Computed values

ordered PtS0.5Se1.5 (P-1, No. 2) / PET-MAD-S 1.6 (machine-learned potential) (remark: doubtful: it includes the strain energy of another functional's geometry) / total-energy difference E − E(ordered P21/m): 2.255 meV/atom
CoNi2Al3 (C2/m) / LAK (remark: doubtful: it includes the strain energy of another functional's geometry) / total-energy difference E − E(ordered P21/m): 13.69 meV/atom